amorphous SiO2 with 4.1 OH per nm², carrying the product of O-H* + Ru(PhEt)(Et-chd) → O-Ru(PhEt)(Et-chd·H)*, reaction Ru(PhEt)(Et-chd·H)* + H2 → RuH(PhEt)* + Et-chd·H2, 1.45 nm² cell
functional: r²SCAN+rVV10
remark: not checked against measurements; a higher saddle may lie on the way; a lower path may exist; one patch of a glass that a learned potential made; the precursor's own reaction is doubtful; the slab has a lower form
transition-state energy relative to the adsorbed state: 0.72 eV
E_TS − E(separated reactants): 0.65 eV

amorphous InGaZnO4 (cooled at 270 K/ps), O atom (bonded to 3 In and 1 Zn; 3.80 Å from the defect) at an O vacancy (charge +2; the missing O was bonded to 3 In and 1 Zn; nearest metals In at 1.8 Å, Zn at 2.2 Å, In at 2.4 Å, In at 2.6 Å and Zn at 3.3 Å)
functional: HSE06 on r²SCAN geometries
remark: such values missed their lab check; a learned potential made the glass; includes a lasting rearrangement of the glass
¹⁷O quadrupole coupling constant (C_Q): 2.12 MHz

TiN(111) covered by a complete O layer continuing the N sublattice, with H on one third of the O atoms, isopropoxodimethylaluminium adsorbed, 0.93 nm² cell
functional: RPBE//r²SCAN+rVV10
remark: not checked against measurements
molecular ΔE_ads (negative for binding): 0.19 eV

copper cluster (n = 5) on a bare NiAl(110) substrate, lowest flat-lying form
functional: r²SCAN+rVV10
minimum Cu–Cu distance within the cluster: 2.46 angstrom
shortest distance to a surface Ni atom: 2.30 angstrom
cluster net charge from Bader analysis: -1.45 e
net spin magnetisation of the cluster by Hirshfeld partitioning: 0.0 μB
cluster/support interaction energy with the isolated cluster kept at its adsorbed geometry (positive for attraction): 9.73 eV

gas-phase reaction TaPhF4 → TaF4 + Ph
functional: r²SCAN-D4//PBE0-D3(BJ)
remark: not checked against measurements
BDE at 298 K: 319.1 kJ mol⁻¹

isolated neutral F–Ti atom pair, lowest electronic state found
functional: scalar-relativistic r²SCAN
energy separation of the two lowest-lying electronic configurations found at an internuclear distance of 0.2 Å: 0.88 eV
energy separation of the two lowest-lying electronic configurations found at an internuclear distance of 0.6 Å: 0.78 eV
energy separation of the two lowest-lying electronic configurations found at an internuclear distance of 0.7 Å: 0.67 eV
energy separation of the two lowest-lying electronic configurations found at an internuclear distance of 0.8 Å: 0.75 eV
energy separation of the two lowest-lying electronic configurations found at an internuclear distance of 0.9 Å: 0.72 eV
energy separation of the two lowest-lying electronic configurations found at an internuclear distance of 1 Å: 0.24 eV

monoclinic hafnium oxide, In substituting for Hf, net spin 1 μB at charge 0 and 0 μB at charge -1
functional: HSE06
remark: the same atoms are lower as another defect; such energies were too low in their lab check
photon energy of vertical emission on electron capture at charge 0, if radiative: 3.63 eV

one Y atom on free-standing 1L 1H-MoS2 with a 21.8°-misoriented 5-7 tilt boundary with Mo-Mo bonds, where it lands
functional: r²SCAN+rVV10
remark: this method missed its lab check
out-of-plane distance from the center plane of the sheet: 2.43 angstrom

elementary step CH2NH2* → CH2NH* + H* on the Si-terminated (210) surface of HfSi (cell with b < c < a)
functional: rev-vdW-DF2
remark: this method missed its lab check
transition-state energy relative to the adsorbed reactant: 1.04 eV

clean W(110), reaction CoCp(CO)2 → Co(C5H5)(CO)* + CO* (CoCp(CO)2 = dicarbonyl(cyclopentadienyl)cobalt), 1.13 nm² cell, gas at 10 Pa
functional: transition-state theory on r²SCAN+rVV10
remark: this method missed its lab check on sticking probabilities; an upper limit; no saddle was found
log10 of the reaction probability per impingement at T = 250 °C: 0.0

otherwise bare GaN(10-10), reaction Zn(C2H5)2(g) + NH2* → NH(ZnC2H5)* + C2H6(g) (exchange with a surface group; the two bonds swap partners) at a surface Ga atom, a neighbouring N bears H, 1.32 nm² cell
functional: r²SCAN+rVV10
remark: not checked against measurements; a barrierless path may exist; a higher saddle may lie on the way; the saddle covers only a later part of the step
forward barrier from the beginning of the reaction path: 1.42 eV
saddle-point energy relative to the separated reactants: -1.67 eV
barrier for the back reaction of the adsorbed products: 0.43 eV

diamond cubic silicon (space group Fd-3m, No. 227), substitutional Sb atom complexed with a substitutional Zn atom, charge 0, spin 1/2, about Cs symmetry, nucleus: Si with 4 Si at 2.36 to 2.37 Å, 2.36 Å from the atom with the most spin, mean of 2 alike
functional: DD-PBE0 on HSE06 geometries
remark: probably depends on the cell's size
net spin within the atom's Voronoi cell: 0.033 electrons

the gas-phase reaction Mg(NEt2)2 → Mg(NEt2) + NEt2
functional: a collision-limit estimate on CCSD(T)//PBE0-D3(BJ)
remark: not checked against measurements
maximum possible log10 k∞ at 200 °C, k∞ in s⁻¹: -14.4
maximum possible log10 k∞ at 300 °C, k∞ in s⁻¹: -8.5
maximum possible log10 k∞ at 400 °C, k∞ in s⁻¹: -4.3

Si–Ge bond cleavage in SiH2(GeH3)-GeH3 (a cluster model of SiGe) by H2F3⁻ in aqueous solution, 3 further explicit waters, etchant at 1 mol/L, associative path
functional: PBE0-D3(BJ)/SMD//B3LYP-D4
remark: this method missed its lab check; ωB97M-V's barriers for Ge and SiGe are far above those from measured etch rates
effective activation Gibbs energy at 25 °C (maximum rise above the lowest preceding minimum, reactants included): 97.9 kJ mol⁻¹
log10 of the pseudo-first-order Eyring rate constant per bond in s⁻¹ at 25 °C and 1 mol/L etchant: -4.4

hydroxylated α-Al2O3(0001) termination with 15.3 μ-OH/nm², surface O atom (bonded to Al, and to Mo of the adsorbate; 0.5 Å above the adsorbate-free surface's top heavy atom) beside the adsorbed product of the step O-MoCl4* + H2O → O-MoCl3(OH)* + HCl (earlier: MoCl5 binds at O-H and loses Cl as HCl), coverage 0.73 per nm²
functional: PBEsol ΔSCF on r²SCAN+rVV10 geometries
remark: its lab check passed, but had no case like this; the product may have lower forms
O 1s XPS binding energy referred to the vacuum level of the surface before adsorption and calibrated to a single measured peak: 535.91 eV
O 1s BE shift from the substrate signal: 1.57 eV

[RuF3(OH)(H2O)2](aq), octahedral, triplet
functional: ωB97M-V/SMD//B3LYP-D4 with no outer waters
intrinsic atomic orbital (IAO) charge of the Ru atom: 1.81 e
average IAO charge per F ligand: -0.60 e
average IAO charge per water ligand: 0.20 e
IAO fragment charge of the hydroxido ligand: -0.41 e
most positive IAO partial charge among the hydrogen atoms: 0.454 e
Ru spin population: 1.64

fluorine-terminated bixbyite-type Y2O3(111) with a F surface density of 3.1 nm⁻², reaction Y* + 3 F* + HCl(g) → Y vacancy + YF2Cl(g) + HF(g) at a top Y atom (originally bonded to 3 O and 3 F), 1.94 nm² cell
functional: rev-vdW-DF2//r²SCAN+rVV10
remark: r2SCAN+rVV10 missed its lab check on which materials etch
energy change of the overall reaction per etched atom: 7.93 eV

zinc-blende GeSi, Ca substituting for Si, with the pure elements as reservoirs
functional: r²SCAN with HSE06 band edges
remark: not converged with the cell's size; not checked against measurements
defect formation energy at mid-gap: 2.25 eV
thermodynamically stable charge state at E_F = E_VBM + E_g/2: -1 e

CCOH adsorbate on Ru(10-15)
functional: RPBE//rev-vdW-DF2
remark: the same calculation in rev-vdW-DF2 missed its lab check
formation energy taking CH4(g), H2O(g) and H2(g) as reference states: 2.79 eV

gaseous NiBr, name: nickel monobromide
functional: ωB97M-V//ωB97X-D3(BJ)
remark: a ground state's spin is unsure
energy change of the cation on relaxation from the neutral geometry: -0.03 eV
E(anion, optimized) − E(anion, neutral geometry): -0.07 eV

H_i point defect near the interface of a-Al2O3 on a-InGa3Zn2O8, 2.4 Å into the amorphous Al2O3 from interface 2, bonded to 1 O at charge +1, bonded to 2 Al at charge -1
functional: HISS
remark: one site in one model; shallow levels aren't counted
stable defect charge from VBM to CBM of amorphous InGa3Zn2O8: 1 e

gas-phase dissociation HfEtCl → HfEt + Cl
functional: ωB97M-V//ωB97X-D3(BJ)
remark: not checked against measurements; the spin-orbit correction may lower a closed shell slightly too much
bond dissociation energy (BDE) at 0 K: 5.27 eV

Ge(100)-(2×1), with one SH and one H on each dimer, and every SH on the same side of the row, surface Ge atom (bonded to 4 Ge; 3.4 Å below the surface's top heavy atom; one of 8 alike)
functional: r²SCAN ΔSCF on r²SCAN+rVV10 geometries
remark: its lab check passed, but had no case like this; a 3p hole stands in for the 3d one
Ge 3d5/2 binding energy (referenced to the vacuum level, calibrated to one measured line): 34.12 eV
Ge 3d5/2 BE shift from the substrate signal: -0.04 eV
Ge 3d5/2 initial-state shift vs. the substrate line: -0.07 eV
Ge 3d5/2 core-level shift from the substrate line (final-state part only): 0.03 eV

AlMe2Cl on clean Ni(100), coverage 1.04 per nm², reacted: split into AlCH3 (on Ni), CH3 (on Ni) and Cl (on Ni), 1 Al-C and 1 Al-Cl bonds opened
functional: vdW-DF2
remark: the same calculation in r2SCAN+rVV10 missed its lab check; counts from the monomer, though the vapour can be largely dimers; other products may be lower
energy change on reactive adsorption of the gas-phase molecule (negative if exothermic): -1.14 eV